Computed values

Compound, Space group, System, Theory, E_f [eV]
Nb2W2CN3, Pm, "neutral H interstitial, 24-atom cell, from the pure elements", PET-MAD-S 1.6 (machine-learned potential), 0.86
Al6WTi, P4/mmm, "neutral W-on-Ti antisite defect, 32-atom supercell, referenced to the pure elements", MACE-MPA-0 (machine-learned potential), 0.90